First-principles data

## Si₀.₇₅Ge₀.₂₅(001)-2×1 with H surface coverage, in-plane lattice constant fixed to that of Si (ε = −1.0%), reaction Si3H8(g) + H* → SiH3* + Si2H6(g) (exchange with a surface group; the molecule's Si atom gives one of its own H atoms to the leaving group, and takes the surface's) at a surface Si atom, 2.36 nm² cell
r2SCAN+rVV10 results
remark: one random arrangement of the alloy
TS distance between the two Si atoms that become bonded: 3.44 angstrom
TS bond distance Si-H, shorter of the two bonds formed in the reaction: 1.57 angstrom
distance between Si and H at the transition state, the longer of two bonds the reaction forms: 2.05 angstrom
TS bond length of the Si–Si bond that is cleaved: 3.05 angstrom
transition-state interatomic distance of the Si–H bond broken in the reaction, smaller of two values: 1.53 angstrom
R(Si-H) in the transition-state geometry, longer of the two bonds broken: 1.73 angstrom

## COH* on Hf/N-terminated HfN(100)
rev-vdW-DF2 results
remark: the program warned about an electronic state
sum of net atomic Bader charges over the adsorbate: -0.62 e
adsorption-induced work function change at a coverage of one adsorbate per 1.03 nm²: -0.04 eV
highest adsorbate normal-mode frequency (harmonic approximation): 3625 1/cm

## reaction Mo((CH3)3CN)2(N(CH3)2)2* → Mo((CH3)3CN)2(CH3NCH2)(N(CH3)2)* + H* on Mo(110) precovered with 4.6 O per nm², 1.75 nm² cell
harmonic transition-state theory on rev-vdW-DF2 results
remark: this method missed its lab check on clean surfaces' barriers; may be too fast, as any rise to the separated fragments isn't counted
log₁₀ of the forward rate constant kf (s⁻¹) at 200 °C: 9.4
log₁₀ of the forward rate constant kf (s⁻¹) at 300 °C: 10.0
log₁₀ of the forward rate constant kf (s⁻¹) at 400 °C: 10.5
log₁₀ of the reaction probability per gas-surface collision at 300 °C, without blocking by the layer: 0.0

## diamond cubic Si (Fd-3m), interstitial Co, charge +1, spin 1, about Td symmetry, nucleus: Co with 10 Si at 2.42 to 2.74 Å, part of the defect and with the most spin
HSE06 results
remark: transition-metal guests' couplings missed their lab check; the orbital term is left out, and may be large
principal component of A(⁵⁹Co) with the smallest absolute value: -123 MHz
⁵⁹Co HFC principal value Aii of intermediate magnitude: -123 MHz
largest-magnitude principal value of the ⁵⁹Co hyperfine tensor: -123 MHz
core-polarisation part of A_iso(⁵⁹Co): -229 MHz

## amorphous InGaZnO₄ with a low mass density of 5.53 g cm⁻³, In atom (bonded to 5 O at 2.03 to 2.25 Å), defect-free, quenched sample 6
LAK on r2SCAN geometries results
remark: such values missed their lab check, which had only other elements; a learned potential made the glass
indium-115 quadrupolar coupling C_Q: -225 MHz

## aqueous [Hf(NH₃)(OH)₄(H₂O)] complex, octahedral, singlet
B3LYP-D4/C-PCM with 12 explicit outer waters results
avg. d(Hf–NH3): 2.400 angstrom
average Hf–OH bond length: 2.058 angstrom
mean Hf–O(water) bond distance: 2.266 angstrom
number of solute–outer water hydrogen bonds with the solute as donor: 7
hydrogen-bond number NHB (donor: outer waters, acceptor: solute): 6

## GeHF⁺ formation from gas-phase GeHFCl (e⁻ + GeHFCl → GeHF⁺ + Cl + 2e⁻)
PBE0-D3(BJ)//ωB97X-D3(BJ) results
remark: not checked against measurements
thermochemical threshold at 0 K: 12.34 eV

## monoclinic HfO2 (P21/c), N on O's site next to interstitial H, charge +2, at a 3-fold site of O, C1 symmetry, local vibrational mode: the highest of 3, mainly a stretch of N-H
PBEsol at r2SCAN's lattice results
harmonic wavenumber: 3243 1/cm

## H-containing amorphous SiOCN (11 at.% H, simulated as Si₄₀O₄₀N₁₈C₁₀H₁₄), one triplet O2 molecule, at one cell's lowest site, centred 3.26 Å from the nearest atom of the undisturbed glass, closest contact O to H 2.99 Å
r2SCAN on r2SCAN+rVV10 geometries results
remark: not checked against measurements; the glass is a bond-switching model; the search can miss sites where the gas takes an electron or reacts
solution energy E_sol (gas-phase reference, negative = bound): -0.12 eV

## second transition state in the aqueous cleavage of the Si-O bond of Si(OH)3-OSiH3 (a cluster model of SiO2) by HF with HCl, 3 further explicit waters, etchant at 1 mol/L, its parts already together, associative path; at this point: H transfer
ωB97M-V/SMD//B3LYP-D4 results
bond order (Wiberg) of the Si–O linkage to the departing fragment: 0.45
central Si atomic charge (IAO): 1.92 e
IAO charge q(O) of the leaving atom: -0.91 e

## isolated Mo atom on unsupported graphene with a divacancy whose rim has 4 C sites occupied by O
r2SCAN+rVV10 results
remark: not checked against measurements; the atom falls into the opening, which then holds it; a hop in from further out wasn't calculated; leaving the opening costs more
Eb for penetration through the sheet, from the landing site: 0.00 eV

## Ru(CH₃CH(CH₂)CH₃)F₄* + H* → RuF₄* + CH₃CH(CH₃)CH₃* on the Al-terminated RuAl(100) surface
rev-vdW-DF2 results
remark: this method puts whole depositions too far uphill
reaction energy with each species adsorbed separately: -0.41 eV

## isolated neutral V–Zr atom pair, lowest electronic state found, spin-unrestricted
scalar-relativistic r2SCAN results
remark: spin-contaminated, so the true ground state's may differ
twice the total spin projection (2S_z) at 1.5 Å: 1
twice the total spin projection (2S_z) at 1.6 Å: 1
twice the total spin projection (2S_z) at 2 Å: 3

## bare tungsten(110), reaction [S]* + HfCp2Me2 → Me* + [S]Hf(C5H5)2Me* (HfCp2Me2 = bis(cyclopentadienyl)dimethylhafnium) at a full inhibitor layer of butanethiol (bound by BuSH → C4H9* + S* + ½ H2; 2.7 per nm²), 1.48 nm² cell
optB88-vdW//r2SCAN+rVV10 results
remark: not checked against measurements
reaction energy with the products still adsorbed, referenced to the separated reactants: 0.37 eV

## β-gallium sesquioxide (C2/m), N substituting for O, on the O site with 3 Ga neighbours at a mean 1.91 Å, net spin 1 μB at charge +2 and 0 μB at charge +1, in a metastable form at charge +1
HSE06 results
remark: such barriers missed their lab check, and real ones can be far lower
height of the crossing point above the initial-state minimum in the configuration coordinate diagram, electron capture at q = +2: 0.05 eV
nonradiative electron capture barrier in the Marcus approximation, charge state +2 before capture: 0.02 eV

## Al(CH₃CH(CH₂)CH₃)F on the Al/Ni-terminated NiAl(110) surface
r2SCAN+rVV10//rev-vdW-DF2 results
remark: the same calculation in rev-vdW-DF2 missed its lab check
formation energy taking Al(s), CH₄(g), HF(g) and H₂(g) as the reference states: -0.19 eV